{"compound": "Zn2CdO3", "space_group": "Cmc21", "system": "+2% biaxial strain in the (001) plane", "method": "PET-OMat-S+D3(BJ) (machine-learned potential)", "lowest zone-center optical phonon frequency (negative if imaginary) [cm⁻¹]": 77.18}
{"compound": "zinc blende GaAs", "system": "(001) in-plane biaxial strain of +3%, no out-of-plane cell relaxation", "method": "Tersoff (force field)", "lowest zone-center optical phonon frequency (negative if imaginary) [cm⁻¹]": 318.8}
{"compound": "trigonal ZnCaO₂", "space_group": "No. 156", "method": "r2SCAN+rVV10", "lowest zone-center optical phonon frequency (negative if imaginary) [cm⁻¹]": 106.3}
{"compound": "orthorhombic AuTh", "space_group": "No. 63", "method": "PBEsol", "lowest zone-center optical phonon frequency (negative if imaginary) [cm⁻¹]": 58.61}
{"compound": "Ga", "space_group": "Cmce", "system": "-1.6% uniaxial strain along [010]", "method": "MACE-MPA-0 (machine-learned potential)", "lowest zone-center optical phonon frequency (negative if imaginary) [cm⁻¹]": 59.24}
{"compound": "stannite SnCdCu₂Se₄", "space_group": "No. 121", "method": "PBEsol", "lowest zone-center optical phonon frequency (negative if imaginary) [cm⁻¹]": 44.71}
{"compound": "trigonal Te", "space_group": "No. 152", "system": "+2.25% [11̄00] uniaxial strain", "method": "PBEsol", "lowest zone-center optical phonon frequency (negative if imaginary) [cm⁻¹]": 80.18}
{"compound": "1T-TiSe₂", "system": "under biaxial strain of +1% in the (0001) plane", "method": "vdW-DF-cx", "lowest zone-center optical phonon frequency (negative if imaginary) [cm⁻¹]": 131.9}
{"compound": "BiCu3S3", "space_group": "R-3", "method": "MACE-MPA-0 (machine-learned potential)", "lowest zone-center optical phonon frequency (negative if imaginary) [cm⁻¹]": 23.93}
{"compound": "cubic Sc₂IrLi", "space_group": "No. 225", "method": "LDA", "lowest zone-center optical phonon frequency (negative if imaginary) [cm⁻¹]": 150.8}
{"compound": "orthorhombic AlIn₂N₃", "space_group": "No. 44", "system": "-2.4% [001] uniaxial strain", "method": "PBEsol", "lowest zone-center optical phonon frequency (negative if imaginary) [cm⁻¹]": 111.0}
{"compound": "zinc blende SnSi", "system": "under biaxial strain of -4.5% in the (111) plane", "method": "PBEsol", "lowest zone-center optical phonon frequency (negative if imaginary) [cm⁻¹]": 358.9}
{"compound": "orthorhombic NbTaSe₅", "space_group": "No. 38", "method": "SevenNet-l3i5 (machine-learned potential)", "lowest zone-center optical phonon frequency (negative if imaginary) [cm⁻¹]": -64.81}
{"compound": "cubic Sn₇Pt₃", "space_group": "No. 229", "method": "PET-OMAD-S (machine-learned potential)", "lowest zone-center optical phonon frequency (negative if imaginary) [cm⁻¹]": 17.67}
{"compound": "tetragonal BiGeSbTe₄", "space_group": "No. 119", "method": "PET-OMat-S (machine-learned potential)", "lowest zone-center optical phonon frequency (negative if imaginary) [cm⁻¹]": -89.11}
{"compound": "β-Sn3N4", "space_group": "P63/m", "method": "PBEsol", "lowest zone-center optical phonon frequency (negative if imaginary) [cm⁻¹]": 28.56}
{"compound": "L21 Ni₂MnSi", "method": "SevenNet-l3i5 (machine-learned potential)", "lowest zone-center optical phonon frequency (negative if imaginary) [cm⁻¹]": 136.7}
{"compound": "tetragonal TaYO₄", "space_group": "No. 119", "method": "PBEsol", "lowest zone-center optical phonon frequency (negative if imaginary) [cm⁻¹]": 10.59, "direction-averaged optical dielectric constant": 4.507, "mean long-wavelength refractive index": 2.123, "double refraction (ne − no)": -0.115}
{"compound": "TaAs", "space_group": "I41md", "method": "PBE", "lowest zone-center optical phonon frequency (negative if imaginary) [cm⁻¹]": 117.7}
{"compound": "wurtzite CdTe", "system": "+1% [11̄00] uniaxial strain", "method": "Stillinger-Weber (force field)", "lowest zone-center optical phonon frequency (negative if imaginary) [cm⁻¹]": 47.38}
{"compound": "rhombohedral ZnCdO₂", "space_group": "No. 160", "system": "at a pressure of 6 GPa", "method": "PBEsol", "lowest zone-center optical phonon frequency (negative if imaginary) [cm⁻¹]": 46.12}
{"compound": "rhombohedral AlGaIn₂O₆", "space_group": "No. 146", "method": "MACE-MPA-0 (machine-learned potential)", "lowest zone-center optical phonon frequency (negative if imaginary) [cm⁻¹]": 134.5}
{"compound": "tetragonal LaNaSbI", "space_group": "No. 123", "method": "PET-OMat-S (machine-learned potential)", "lowest zone-center optical phonon frequency (negative if imaginary) [cm⁻¹]": 36.23}
{"compound": "orthorhombic Sn₂GeSi₅", "space_group": "No. 35", "method": "MACE-MPA-0 (machine-learned potential)", "lowest zone-center optical phonon frequency (negative if imaginary) [cm⁻¹]": 71.51}